Calculated properties

Crystal	Space group	Theory	Result
Ca4YS5	I4/mmm	r2SCAN	atomic volume 22.5 A^3/atom
monoclinic PaLiBr4	C2/m	r2SCAN+rVV10	electron effective mass along the c axis 0.95 m0; effective electron mass in the b direction 1.5 m0
tetragonal GaNi5S	P4/mmm	r2SCAN	average Bader volume of Ni 10.9 Å³; average Bader volume of Ga 11.2 Å³; average Bader volume of S 13.3 Å³
monoclinic V2O11S2	P21/c	r2SCAN	per-atom electron population of the occupied V(3d) states 2.9; occupied V 3d band centre relative to the VBM -3.16 eV; per-atom electron population of the occupied S(3p) states 1.2; occupied S 3p band centre relative to the VBM -6.13 eV; per-atom electron population of the occupied O(2p) states 4.7; occupied O 2p band centre relative to the VBM -2.64 eV